Computed values

[r²SCAN] La3MnFeSb3O14 in R-3m: density of states within about 0.4 eV of the Fermi energy = 0.134 states/eV per atom, spin polarization near the Fermi level = -95.14 %, largest atomic spin magnetic moment = 4.524 μ_B
[HSE] Nb3VCr2Co2 in Cmcm: density of states within about 0.4 eV of the Fermi energy = 0.504 states/eV per atom
[GGA-PBEsol] MnCo2Al2Ga2 in P4mm: density of states within about 0.4 eV of the Fermi energy = 0.643 states/eV per atom, spin polarization near the Fermi level = -27.37 %, largest atomic spin magnetic moment = 1.752 μ_B
[r²SCAN] Pt6GeSi2 in Fmmm: density of states within about 0.4 eV of the Fermi energy = 0.263 states/eV per atom
[optB88-vdW] W6AgSe8 in R-3: density of states within about 0.4 eV of the Fermi energy = 0.552 states/eV per atom
[r²SCAN] Ti8Fe6IrPt in I4/mmm, -2% biaxial strain in the (110) plane: density of states within about 0.4 eV of the Fermi energy = 0.760 states/eV per atom, strain-induced change in total energy = 12.65 meV/atom, mean in-plane stress σ∥ (positive = tensile) = -7.258 GPa
[LDA] HfTi2Te6 in P-31m, P-31m chemical order, 33% hetero-pairs: density of states within about 0.4 eV of the Fermi energy = 0.505 states/eV per atom
[r²SCAN-L] SnAu2H8 in P-1 (remark: doubtful: the average over energy may be far from the value at the Fermi level itself, and can even change the other way): density of states within about 0.4 eV of the Fermi energy = 0.036 states/eV per atom
[r²SCAN] ScIn2S4 in Imma, sheared by +3% between the [100] and [001] axes: density of states within about 0.4 eV of the Fermi energy = 0.401 states/eV per atom, strain-induced change in total energy = 1.838 meV/atom, τ = 0.837 GPa
[PBEsol+SOC] CrPd2 in Fmmm: density of states within about 0.4 eV of the Fermi energy = 0.859 states/eV per atom, largest atomic spin magnetic moment = 2.419 μ_B, largest single-atom μ_orb (magnitude) = 0.002 μ_B
[r²SCAN+rVV10] ZrNbFe2P2 in Pmn21 (remark: doubtful: the average over energy may be far from the value at the Fermi level itself, and can even change the other way): density of states within about 0.4 eV of the Fermi energy = 0.584 states/eV per atom
[GGA-PBEsol] TaW3Mo4Ru4Pt4 in Immm: density of states within about 0.4 eV of the Fermi energy = 0.632 states/eV per atom
[r²SCAN+rVV10] Co5Al6 in Immm, +1.6% uniaxial strain along [100]: density of states within about 0.4 eV of the Fermi energy = 0.398 states/eV per atom
[LDA] Zr6GeSb2 in P-6: density of states within about 0.4 eV of the Fermi energy = 0.651 states/eV per atom
[LDA] Hf2ZrPd4Ge2Si2 in Immm: density of states within about 0.4 eV of the Fermi energy = 0.338 states/eV per atom
[r²SCAN] lanthanum chromate(V) (LaCrO4) in I41/a, in the ferromagnetic phase: density of states within about 0.4 eV of the Fermi energy = 0.289 states/eV per atom, spin polarization near the Fermi level = 99.98 %, largest atomic spin magnetic moment = 0.979 μ_B